substitutional B on the C site with added H near the SiO₂/4H-SiC{0001} interface, distance from interface 1 1.3 Å, within 4H-SiC, (0001) Si-face in contact with SiO₂ | HSE06 (remark: one site in one model; its depth differs with its charge; not checked against measurements) | binding energy (positive if bound) relative to a free H atom (charge 0 before and after) 3.27 eV | binding energy (positive if bound) relative to a free H atom (Fermi level at the VBM of 4H-SiC) 3.35 eV | binding energy (positive if bound) relative to a free H atom (Fermi level at mid-gap of 4H-SiC) 2.37 eV | binding energy (positive if bound) relative to a free H atom (Fermi level at the CBM of 4H-SiC) 0.81 eV
intermediate of the gas-phase silylation Pt(CH3)2(cod) + Si2Cl6 → Pt(SiCl3)(CH3)(cod) + SiCl3CH3, singlet, whose only reacting bonds are the old Pt-C and the new Pt-Si; cod: 1,5-cyclooctadiene | ωB97X-D3(BJ) | Si-C distance (bond that the reaction forms) 2.87 Å | Si-C Mayer bond order (bond that the reaction forms) 0.06
shorted capacitor of tetragonal (P42/nmc) Hf0.5Zr0.5O2 (100) between RuAl(110) electrodes, 8 cation planes thick, ordered alloy, clamped to the polar phase's lattice, pseudocubic indices, fourfold axis in the plane along the polar phase's long axis, CsCl-type RuAl strained to fit the film, abrupt single-domain model | r²SCAN+rVV10 (remark: not checked against measurements) | energy relative to the same capacitor with a polar film 58 meV per formula unit | part of the energy relative to the polar capacitor that comes from the two interfaces and the field -0.05 J/m²
wurtzite AlN in P63mc, Fe on Al's site, net spin 5 μB at charge 0 and 4 μB at charge -1 | DD-r²SCAN | transition level above valence band (0/-1) 3.94 eV | transition level below conduction band (0/-1) 2.71 eV [expt.: AlN (P63mc): defect level above the valence band = 3 eV (polycrystal, for Fe, acceptor, (-/0) transition, photoluminescence excitation spectroscopy), defect level above the valence band = 3 eV (for Fe, acceptor, (-/0), Al site, photoluminescence excitation spectroscopy)]
orthorhombic perovskite PbZrO₃ in Pbam, Ge(Zr), chemical potentials referenced to the elemental phases | r²SCAN with HSE06 band edges (remark: not checked against measurements) | formation energy with Fermi level in mid gap 6.18 eV | most stable charge with Fermi level in mid gap 0.00 e
hydroxylated bixbyite Y₂O₃(111) surface with 3.1 bridging OH/nm², band of the symmetric Mo-O stretch of O bonded to Mo and Y (one mode per cell) at the reacting site after the step O-H* + MoO2Cl2 → O-MoO2Cl* + HCl, 1.9 nm² surface cell | PBEsol (remark: not checked against measurements; the product may have lower forms; rough, from few k-points) | infrared intensity (per cell, summed over both in-plane directions) 21 km/mol
surface reaction SiH₂N(C(CH₃)(NCH₃))(CH₃)(ads) → SiHN(C(CH₃)(NCH₃))(CH₃)(ads) + H(ads) on CoSi₂(110) (Co/Si termination) | RPBE//rev-vdW-DF2 | activation barrier from the adsorbed reactant 0.13 eV
α-GaN, B(Ga)–Mn(Ga) pair, charge -1, spin 5/2, about C1 symmetry, nucleus: Mn with 4 N at 2.07 to 2.12 Å, part of the defect and with the most spin | HSE06 | net spin on the atom (in its Voronoi cell) 4.576 electrons | net s spin on the atom (in its PAW sphere) 0.029 electrons | net p spin on the atom (in its PAW sphere) 0.071 electrons | net d spin on the atom (in its PAW sphere) 4.309 electrons
alpha-Al2O3 in R-3c, C on O's site, net spin 1 μB at charge +3 and 0 μB at charge +2 | r2SCAN (remark: it has rearranged away from the named sites; such values missed their lab check) | relaxation energy (charge +3, from the geometry of charge +2) 1.65 eV | Huang Rhys factor (charge +3, from the geometry of charge +2) 22 | effective phonon energy (charge +3, along the +3/+2 configuration coordinate) 69 meV | relaxation energy (charge +2, from the geometry of charge +3) 1.71 eV | Huang Rhys factor (charge +2, from the geometry of charge +3) 23 | effective phonon energy (charge +2, along the +3/+2 configuration coordinate) 67 meV
R3m InGaZnO₄ with Zr substituted for 4% of the Zn atoms (4.9×10²⁰ cm⁻³), crystalline, Ga and Zn in distinct layers, ordered neutral dopants, lattice constants fixed at pristine r2SCAN values, SOC neglected | TASK on r²SCAN geometries (remark: not checked against measurements) | band velocity relative to the undoped band's (corrected for the array's band folding, at the Fermi surface) 1.01 | spectral weight kept by the unfolded band (at the Fermi surface) 97 % | share of the band on Zr (at the Fermi surface) 0.2 % | share of the band on the replaced atom before doping (at the Fermi surface) 0.3 %
baddeleyite (ZrO₂), Al(Zr)–Ge(Zr) pair, charge 0, spin 1/2, about C1 symmetry, nucleus: Zr with 7 O at 2.03 to 2.29 Å, 2.21 Å from the atom with the most spin | PBEsol on HSE06 geometries (remark: a lower, rearranged state exists) | quadrupole coupling eQVzz/h of ⁹¹Zr 31.0 MHz | net spin on the atom (in its Voronoi cell) -0.007 electrons
ferroelectric orthorhombic HfO₂, Si(Hf)–Ti(Hf) pair, ground-state configuration in each charge state | DD-r²SCAN (remark: the spin is unsure; not checked against measurements) | relaxation volume (charge -2, Fermi level at the valence band top) 3.7 Å³ | relaxation volume (charge -2, Fermi level at the conduction band bottom) 0.1 Å³ | slope of the formation energy with tensile biaxial strain in the (001) plane (charge -2, Fermi level at the valence band top) -80 meV/% | slope of the formation energy with tensile strain under uniaxial stress along [100] (charge -2, Fermi level at the valence band top) 20 meV/%
amorphous In-Ga-O with In:Ga = 1:5, Ga atom (bonded to 5 O at 1.83 to 2.02 Å), quenched structure 3, no defects | r2SCAN (remark: such values missed their lab check; a learned potential made the glass) | quadrupole coupling C_Q of ⁷¹Ga -14.8 MHz | field-gradient asymmetry η 0.26
normal Ge–Ge bond carrying an added N atom close to the Ge(001)/GeO₂ interface, Ge side of interface 1, d = 1.1 Å | r2SCAN (remark: one site in one model; shallow levels aren't counted; the defect moves or rebonds away from this site; a nearby site is lower; a lower state of another sort isn't counted; includes a wider rearrangement of the stack) | stable charge with the Fermi level at the VBM of Ge 1 e | stable charge with the Fermi level at the CBM of Ge -1 e
amorphous Ga-Zn oxide (Ga:Zn = 1:5), O atom (bonded to 1 Ga and 3 Zn; 3.09 Å from the defect) at an O vacancy holding two H (charge 0; as two H on metals; the missing O was bonded to 4 Zn; nearest metals Zn at 2.0 Å, Zn at 2.1 Å, Zn at 2.4 Å, Zn at 2.8 Å and Zn at 2.9 Å) | LAK on r²SCAN geometries (remark: such values missed their lab check; a learned potential made the glass; includes a lasting rearrangement of the glass) | quadrupole coupling C_Q of ¹⁷O 3.93 MHz
reaction chd* → cyclo[CH2CHCHCHCHCH]* + H* on Ru(0001) precovered with 1.9 chd per nm², 1.59 nm² cell, chd: 1,3-cyclohexadiene | r²SCAN+rVV10//rev-vdW-DF2 (remark: the same calculation in rev-vdW-DF2 missed its lab check on clean surfaces' barriers; any barrier to entering the layer is left out) | energy of the transition state relative to the gas-phase reactant -2.15 eV
(2×1) Ge(100) with one bromine atom chemisorbed on each atom of the surface dimers, etch step (*Ge)2(*GeBr)GeBr + HF(g) → (*Ge)2(*GeBr)GeF + HBr(g) (HF replacing Br), cell area 1.28 nm² | transition-state theory on RPBE//r²SCAN+rVV10 (remark: r2SCAN+rVV10 missed its lab check on barriers) | log10 of the rate of crossing the barrier in s⁻¹ (from the gas at 1 Torr, per free site, 25 °C) -16.0 | log10 of the rate of crossing the barrier in s⁻¹ (from the gas at 1 Torr, per free site, 250 °C) -7.8 | log10 of the rate of crossing the barrier in s⁻¹ (from the gas at 1 Torr, per free site, 600 °C) -3.3
zircon-type HfSiO₄, Al(Si)–Hᵢ pair, charge -1, spin 1/2, about C1 symmetry, nucleus: O with 1 Al at 1.75 Å, 1 H at 1.90 Å and 2 Hf at 2.04 to 2.20 Å, 1.9 Å from the atom with the most spin | r²SCAN on HSE06 geometries (remark: this charge is never the stable one; in a test radical the isotropic part was over 25% off the all-electron value) | isotropic ¹⁷O hyperfine coupling a -67.5 MHz | axial ¹⁷O hyperfine coupling b (A∥ = a + 2b) -21.0 MHz
amorphous In-Zn-O with In:Zn = 1:3, O atom (bonded to 4 Zn; 2.56 Å from the defect) at an O vacancy holding two H (charge 0; as two H on metals; the missing O was bonded to 1 In and 3 Zn; nearest metals In at 2.0 Å, Zn at 2.1 Å, Zn at 2.1 Å, Zn at 2.3 Å and In at 3.3 Å) | r2SCAN (remark: such values missed their lab check; a learned potential made the glass) | quadrupole coupling C_Q of ¹⁷O 2.32 MHz | field-gradient asymmetry η 0.79
clean Si₀.₅Ge₀.₅(100)-p(2×2) with buckled dimers, N atom (bonded to 2 C and Si, and to Si of the surface) of intact adsorbed SiMe2(NMe2)2, adsorbed at an areal density of 0.82/nm² | r²SCAN ΔSCF on r²SCAN+rVV10 geometries (remark: not checked against measurements; one random arrangement of the alloy; at best metastable, as a reacted form is lower) | core-level N 1s binding-energy shift (relative to N bonded to 2 C and Si in gaseous SiMe2(NMe2)2) 1.49 eV | initial-state part of the N 1s shift (relative to N bonded to 2 C and Si in gaseous SiMe2(NMe2)2) 3.69 eV | final-state (screening) part of the N 1s shift (relative to N bonded to 2 C and Si in gaseous SiMe2(NMe2)2) -2.20 eV
bare In0.5Ga0.5As(110), Hf atom (bonded to 4 Cl, and to As of the surface) of intact adsorbed HfCl4, coverage 0.69 per nm² | PBEsol ΔSCF on r²SCAN+rVV10 geometries (remark: its lab check passed, but had no case like this; the alloy is an ordered stand-in; its calibration, in a metal, may not carry over; less sure, as electrons probably drifted into a level that the hole pulls down; less sure for a transition metal in a compound) | core-level Hf 4f7/2 binding energy (from the vacuum level of the adsorbate-free surface, calibrated to one measured line) 21.45 eV
ordered Mg₀.₇₅Cd₀.₂₅Te in P-43m, Fᵢ, ordered phase of the alloy | r²SCAN+rVV10 with HSE06 band edges (remark: a lower state may be missing) | highest stable charge 1 e | lowest stable charge -1 e
clean Ir(100) surface after uptake of 10.2 O atoms/nm², reaction 1/2 O2(g) → O(surface), 1.18 nm² supercell | RPBE//r²SCAN+rVV10 (remark: r2SCAN+rVV10 missed its lab check; a rebuilt layer, which a real surface needn't reach) | mean reaction energy (from zero up to this coverage) -1.36 eV | mean reaction energy (from 6.8 per nm² up to this coverage) -0.76 eV
amorphous Ga-Zn-O with Ga:Zn = 1:2, O atom (bonded to 1 Ga and 3 Zn at 1.87 to 2.18 Å) (the higher in coupling of 2 such), quenched structure 4, no defects | r2SCAN (remark: such values missed their lab check; a learned potential made the glass) | quadrupole coupling C_Q of ¹⁷O 2.26 MHz | field-gradient asymmetry η 0.24
c-Si, N(Si)–S(Si) pair, spin-1/2 defect with charge 0 in a roughly C_3v configuration | HSE06 (remark: the cell is far too small for this state; sensitive to the k-mesh) | net spin on all the N atoms 0.01 electrons | net spin on all the S atoms 0.03 electrons | net spin on all the Si atoms 0.96 electrons
β-Si₃N₄ in P6₃/m, Bi(Si), charge 0, spin 1/2, about Cs symmetry, nucleus: Bi with 4 N at 2.09 to 2.11 Å, part of the defect, 2.11 Å from the atom with the most spin | r²SCAN on HSE06 geometries (remark: this charge is never the stable one; the isotropic part lacks core polarization) | isotropic ²⁰⁹Bi hyperfine coupling a 24847 MHz | axial ²⁰⁹Bi hyperfine coupling b (A∥ = a + 2b) -34.2 MHz
4H-SiC, Ga(Si)–Mg(Si) pair, 4H polytype, charge -1, Cs symmetry, local vibrational mode: the 3rd highest of 3, mostly of atoms other than the defect's Mg, in a phonon gap | r2SCAN (remark: its lab check passed, but had no case like this; the ground state's spin is unsure) | harmonic wavenumber 650 cm-1 | harmonic wavenumber (²⁶Mg in place of ²⁴Mg at the defect's Mg) 649 cm-1
the reaction Al(CH3)Cl* → Al(CH3)* + Cl* on Al-terminated D023-ZrAl3(110) | harmonic transition-state theory on rev-vdW-DF2 (remark: this method missed its lab check on barriers) | log10 of the forward rate constant in s⁻¹ (200 °C) 11.5 | log10 of the forward rate constant in s⁻¹ (300 °C) 11.7 | log10 of the forward rate constant in s⁻¹ (400 °C) 11.9 | log10 of the backward rate constant in s⁻¹ (300 °C, per site at unit coverages) 11.2
gaseous CoCl2(C2H4), name: dichloro(ethylene)cobalt | G0W0@ωB97X-D3(BJ)//ωB97X-D3(BJ) (remark: not checked against measurements) | binding energy of occupied level 7 (counted from the highest, with levels of like energy grouped) 11.6 eV | binding energy of occupied level 8 (counted from the highest, with levels of like energy grouped) 11.9 eV | binding energy of occupied level 9 (counted from the highest, with levels of like energy grouped) 11.9 eV | binding energy of occupied level 10 (counted from the highest, with levels of like energy grouped) 12.0 eV | binding energy of occupied level 11 (counted from the highest, with levels of like energy grouped) 12.2 eV | binding energy of occupied level 12 (counted from the highest, with levels of like energy grouped) 12.4 eV
amorphous In-Zn-O with In:Zn = 2:1, O atom (bonded to 2 In and 2 Zn; 2.65 Å from the defect) at an O vacancy (charge 0; the missing O was bonded to 3 In and 1 Zn; nearest metals In at 1.2 Å, In at 2.2 Å, In at 2.4 Å, Zn at 2.6 Å and In at 3.6 Å) | r2SCAN (remark: such values missed their lab check; a learned potential made the glass; it may ionize in a larger cell) | quadrupole coupling C_Q of ¹⁷O 2.64 MHz | field-gradient asymmetry η 0.85
amorphous SiO2 with 4.1 OH per nm², band of the C-C stretch of CH3 bonded to C (mixed with the C-C stretch of CH2 bonded to C and Si; one mode per cell) at the reacting site after the step O-H* + Si(nPr)Cl3 → O-Si(nPr)Cl2* + HCl, 1.5 nm² cell | r²SCAN+rVV10 (remark: such values missed their lab check in r2SCAN+rVV10; one small patch, and a learned potential made the glass; the product may have lower forms) | harmonic wavenumber 1044 cm-1 | harmonic wavenumber with D in place of H 862 cm-1
V_N–2H complex near the Si₂N₂O/Si(001) interface, Si side of interface 1, d = 0.2 Å | HISS (remark: one site in one model; one charge is only metastable; the passivant doesn't stay bonded at the defect; the defect moves or rebonds away from this site; the same calculation in HSE06 missed its lab check) | transition level above valence band of Si (+3/+1) -0.33 eV | transition level above valence band of Si (+2/+1) -0.77 eV